Calculated properties

[r2SCAN] interfacial Ag at coincident Ru(0001)/TaN(0001) (WC type, N-terminated), one solute atom per 1.01 nm², matched at 16:13 surface cells, rotated by 13.9°, TaN strained by 2.2% and 2.2% (remark: this method missed its lab check; an idealized interface, with no sites tried inside the TaN; the fracture surfaces are metastable): Rice-Wang change in the work of separation per solute atom (negative if embrittling) (solute on the TaN fracture surface) = -0.33 eV, change in the work of separation per area (solute on the TaN fracture surface) = -0.05 J/m²